{"compound": "L11 silver antimony telluride", "method": "HSE06 hybrid DFT", "calculated E_gap [eV]": 0.00, "experiment": "AgSbTe2 (Fm-3m): band gap 0.01 eV (very narrow gap, indirect)"}
{"compound": "copper mercury tin sulfide Cu2HgSnS4", "space_group": "Aem2, no. 39", "method": "SevenNet-l3i5 (machine-learned potential)", "E_f [eV per atom]": -0.24}